With GGA-PBEsol, we obtain for Ti6HfAl (P-6m2) (1 + 1 superlattice) an E_form of -0.07 eV per atom. Calculations on ZnSnTe2 (R-3m) (1 + 1 superlattice) with r2SCAN meta-GGA yield an E_form of -0.23 eV per atom. With r2SCAN meta-GGA, we obtain for CrNi3 (P4/mmm) an E_form of 0.13 eV per atom. With r²SCAN+rVV10, we obtain for Zr2CoNiGe2 (P21/c) (2/2 superlattice) an E_form of -0.77 eV per atom.